DFT results

Compound  Space group  Functional  Remark  Heat of formation [eV per atom]
BIr6Zr2  No. 225  MACE-MPA-0 (machine-learned potential)  -  -0.81
Ir5MgSc6  No. 71  HSE06  doubtful: it includes the strain energy of another functional's geometry  -1.05
Cu4Pd5W  No. 123  optB88-vdW  doubtful: it includes the strain energy of another functional's geometry  -0.09
Mo2Se6V  No. 8  r²SCAN+rVV10  doubtful: it includes the strain energy of another functional's geometry  -0.75